r²SCAN+rVV10 predicts that Ag3K2BH4 [P-3] has a heat of formation of -0.21 eV atom⁻¹.
r²SCAN predicts that Cu5K2Te5 [Cmcm] has a heat of formation of -0.44 eV atom⁻¹.
r²SCAN gives Ti2B2N [R-3m] a heat of formation of -1.37 eV atom⁻¹.
r²SCAN+rVV10 gives Ga2LiNaTe4 [C2] a heat of formation of -0.69 eV atom⁻¹.
GGA-PBEsol predicts that Al2AcSi2 [I4/mmm] has a heat of formation of -0.38 eV atom⁻¹.
r²SCAN gives NiNaSe [P4/nmm] a heat of formation of -0.61 eV atom⁻¹.
r²SCAN+rVV10 gives AgCs2GeBr4Cl2 [I4/mmm] (nonmagnetic calculation) a heat of formation of -1.32 eV atom⁻¹.
r²SCAN+rVV10 gives Mg2Ga2Se5 [P-3m1] a heat of formation of -1.04 eV atom⁻¹.